Simulation summary

Formula & Symmetry & Method & Result & measured \\
\hline
RbY2F7 & Cmmm & r²SCAN & density 3.82 g/cm³; energy above competing phases 29 meV/atom; cohesive energy 5.70 eV/atom & - \\
SrS$_2$ & #140 & r²SCAN & density 3.49 g/cm³; energy above competing phases 22 meV/atom; cohesive energy 4.19 eV/atom & - \\
LiAsCl6 & R-3 & r2SCAN+rVV10 & density 2.79 g/cm³; energy above competing phases 70 meV/atom; cohesive energy 2.53 eV/atom & - \\
TaNb & #65 & r²SCAN & density 12.60 g/cm³; energy above competing phases 9 meV/atom; cohesive energy 7.19 eV/atom; states at Fermi level 1.34 per eV per atom & - \\
PbInNbS$_2$ & #160 & r²SCAN & density 6.90 g/cm³; energy above competing phases 17 meV/atom; cohesive energy 4.33 eV/atom; states at Fermi level 0.22 per eV per atom & - \\
NaBa$_2$H$_2$I$_3$ & #139 & r²SCAN & density 4.47 g/cm³; energy above competing phases 23 meV/atom; cohesive energy 3.13 eV/atom & - \\
PbAs2O6 & P-31m & r²SCAN & density 6.57 g/cm³; energy above competing phases -67 meV/atom; cohesive energy 4.24 eV/atom & density 6.42 g/cm³ (288 K, specific gravity 15/15 C, crystalline salt) \\
FrBaP & #166 & r2SCAN+rVV10 & density 4.96 g/cm³ & - \\
KBCl4 & I41/a & r2SCAN+rVV10 & density 2.15 g/cm³; cohesive energy 3.64 eV/atom & - \\
Ba$_5$O$_4$S & #12 & rev-vdW-DF2 & density 5.57 g/cm³ & - \\
RbBiCl$_2$F$_2$ & #11 & r2SCAN+rVV10 & density 4.34 g/cm³; cohesive energy 3.51 eV/atom & - \\
ScAlSe3 & C2/m & rev-vdW-DF2 & density 4.12 g/cm³; energy above competing phases 37 meV/atom & - \\
GaCrO$_3$ & #161 & r2SCAN+U & density 5.79 g/cm³; energy above competing phases 17 meV/atom & - \\
BaSrB$_4$C$_4$ & #83 & r²SCAN & density 4.15 g/cm³; energy above competing phases 36 meV/atom; cohesive energy 6.22 eV/atom & - \\
Ti$_3$Mo$_2$Cd & #164 & r²SCAN & density 7.55 g/cm³; energy above competing phases 91 meV/atom; cohesive energy 4.43 eV/atom; states at Fermi level 0.86 per eV per atom & - \\
LiTlBi$_2$ & #123 & r2SCAN+rVV10 & density 9.61 g/cm³; energy above competing phases 16 meV/atom; cohesive energy 2.47 eV/atom; states at Fermi level 0.38 per eV per atom & - \\
RbAg5Se3 & P4/nbm & r2SCAN+rVV10 & density 7.15 g/cm³; energy above competing phases 0 meV/atom; cohesive energy 3.14 eV/atom; states at Fermi level 0.06 per eV per atom & - \\
Cs$_3$InP$_2$ & #12 & r2SCAN+rVV10 & density 3.59 g/cm³; energy above competing phases 89 meV/atom; cohesive energy 2.47 eV/atom & - \\
2H-NbTe$_2$ & #194 & r2SCAN+rVV10 & density 7.02 g/cm³; energy above competing phases -48 meV/atom; cohesive energy 4.47 eV/atom; states at Fermi level 0.47 per eV per atom & NbTe2 (C2/m): density 7.6 g/cm³ \\
CsNaPtP$_2$ & #63 & r2SCAN+rVV10 & density 5.51 g/cm³; energy above competing phases 34 meV/atom; cohesive energy 3.66 eV/atom & - \\
LiNi2P2 & I4/mmm & r²SCAN & density 4.85 g/cm³; energy above competing phases -10 meV/atom; cohesive energy 4.18 eV/atom; states at Fermi level 0.48 per eV per atom & - \\
NaSrSn$_2$P$_2$ & #99 & r2SCAN+rVV10 & density 4.13 g/cm³; energy above competing phases 145 meV/atom; cohesive energy 3.35 eV/atom; states at Fermi level 0.23 per eV per atom & - \\
CaPbBr$_4$ & #43 & optB86b-vdW & density 4.58 g/cm³ & - \\
K$_3$Bi$_2$(PO$_4$)$_3$ & #15 & r²SCAN & density 4.79 g/cm³; energy above competing phases -9 meV/atom; cohesive energy 4.83 eV/atom & - \\